Calculated properties

Compound & Symmetry & Case & Functional & Vacuum work function [eV] \\
\hline
Cu$_4$PdPt$_4$ & I4/mmm, #139 & (110) facet, 11.3 Å slab & PBEsol & 5.2 \\